Benchmark for PbZrO3 (Pm-3m)

Lattice constant a: calculated: LDA 4.108 Å | expt.: 4.15 Å (cubic, 573 K)
Density: calculated: LDA 8.299 g/cm³ | expt.: 7.9826 g/cm³ (cubic perovskite, 520 K, X-ray density from lattice constant)